Calculations on a 2D sheet of zirconium titanium telluride ZrTiTe₄ with PBEsol yield an electron work function of 4.87 eV.

With PBEsol, we obtain for the gallium aluminum phosphide Ga₂AlP₃ (#119) (fixed Ga₂AlAs₃ cell) a bulk modulus of 48 GPa.

Calculations on Mg3Zr2O7 (Cmc21) with SevenNet-0 (machine-learned potential) yield a Voigt–Reuss–Hill shear modulus of 69.50 GPa, a Hill-averaged Young's modulus of 178.1 GPa, a ν (Hill average) of 0.281, an isotropic aggregate VP of 7.261 km s⁻¹, a S-wave velocity of the polycrystalline material of 4.006 km s⁻¹ and a θD^el of 584.8 K.

Calculations on BaPd2P2 (I4/mmm) (started as I4/mmm) with PBEsol yield an E_form of -0.82 eV atom⁻¹.